DFT results

At the r²SCAN level, Ga_La in hexagonal La2O3 (space group P-3m1) shows a distance from the Ga atom to its nearest neighbour, O (charge +2) of 1.84 Å, a displacement of the Ga atom from the lattice site (charge +2) of 0.57 Å, a distance from the Ga atom to its nearest neighbour, O (charge 0) of 1.86 Å, a displacement of the Ga atom from the lattice site (charge 0) of 0.78 Å, a distance from the Ga atom to its nearest neighbour, O (charge -2) of 2.15 Å and a displacement of the Ga atom from the lattice site (charge -2) of 0.40 Å. According to DD-RSH-CAM, Ga_Al in rhombohedral LaAlO3 (space group R-3c) (remark: this charge state isn't settled) has a distance from the Ga atom to its nearest neighbour, O (charge +2) of 1.82 Å and a displacement of the Ga atom from the lattice site (charge +2) of 0.28 Å.